Crystal; Space group; Case; Theory; Result; experiment
LuFe4As2; P42/mnm; -; DFT-r2SCAN; magnetic moment 1.5 μB per atom; -
VCl2·2H2O; C2/m, no. 12; -; r²SCAN+rVV10; "maximum local moment m_max 2.20 Bohr magnetons; saturation magnetic polarisation Js 0.00 T; energy gain of the FM state over the most stable alternative spin configuration -38 meV per magnetic atom"; -
cubic AlP; -; -; HSEsol; mean atomic volume 20 Å³/atom; -
Gd2Y4O9; C2/m, no. 12; -; DFT-PBE; "density 6.33 g/cc; energy above the lowest-energy combination of other phases 45 meV per atom; cohesive energy (E_coh) 6.98 eV atom⁻¹"; -
Ca3PCl3; Pm-3m; -; DFT-r2SCAN; magnetic moment 0.0 μB per atom; -
CdNiCrO4; Imma, no. 74; -; DFT-HSE06; electronic band gap at the HSE06 level 0.36 eV; -
La2Cr2O3Se2; I4/mmm, no. 139; transition: Néel; r²SCAN fit to orders; "molecular-field Néel point (fit to ordered spin states) 777 K; θCW (fit to energies of magnetic configurations) -826 K; magnon bandwidth from energy mapping 123 meV; magnon velocity from energy mapping 30.3 km s⁻¹"; -
Ba2BiF; P4/nmm, no. 129; -; DFT-r2SCAN; mean atomic volume 34 Å³/atom; -
LaOs2Si2B; P4/mmm; -; DFT-r2SCAN; "density 10.31 g/cc; energy above the lowest-energy combination of other phases 131 meV per atom; cohesive energy (E_coh) 6.51 eV atom⁻¹; DOS(EF) 0.38 per eV per atom"; -
FeRuF6; R-3, no. 148; -; r²SCAN+rVV10; "maximum local moment m_max 3.89 Bohr magnetons; saturation magnetic polarisation Js 0.00 T"; -
Tl3AsSe3; R3m, no. 160; treated as non-magnetic; DFT-PBE; "density 6.98 g/cc; cohesive energy (E_coh) 2.73 eV atom⁻¹"; Tl3AsSe3 (R3m): density 7.83 g/cm³
ZnCoO(PO4); C2/c, no. 15; -; r²SCAN+U; magnetic moment 0.0 μB per atom; -